LuYO3 [P3m1, no. 156], biaxially strained by +2% in the (0001) plane by HSE06 -> calculated smallest valence-to-conduction band gap at the same k-point 6.037 eV
Ta3VO10 [Pm, no. 6], biaxially strained by +2% in the (001) plane by PBEsol -> calculated smallest valence-to-conduction band gap at the same k-point 1.487 eV